DFT results

DFT (r2SCAN) run on amorphous InGaZnO4 of low density (5.24 g/cm³), O atom (bonded to 1 In, 1 Ga and 1 Zn; 3.40 Å from the defect) at an O vacancy holding one H (charge -1; as H on metal; the missing O was bonded to 2 In and 1 Zn; nearest metals In at 1.6 Å, In at 1.8 Å, Zn at 2.2 Å, Zn at 2.6 Å and In at 3.4 Å) (remark: such values missed their lab check; a learned potential made the glass; metals trap two of the electrons, and in HSE06 such forms are almost never as stable as charge +1) finished: ¹⁷O quadrupolar coupling constant C_Q = -4.34 MHz, electric field gradient asymmetry parameter = 0.76